Simulation summary

compound  space group  case  method  mean atomic volume [Å³/atom]
orthorhombic Ti4Sr4O11  Amm2  -  GGA-PBEsol  12.5
tetragonal FeSbO4  I41md  spins ferromagnetic  GGA-PBEsol  10.8
cubic AuLa  Pm-3m  -  PET-OMat-S (machine-learned potential)  27.2
Ca2Ir2Al7Cd  P2/m  -  GGA-PBEsol  19.0
tetragonal Li10SiP2Se12  P42mc  -  r²SCAN  22.5
trigonal Al4Ti8CN3  P-3m1  -  r²SCAN  13.3
TiRuAl  Amm2  +1.5% uniaxial strain along [001]  PET-OMAD-S (machine-learned potential)  15.1
tetragonal Mn4V2GeSi  I4mm  -  GGA-PBEsol  11.3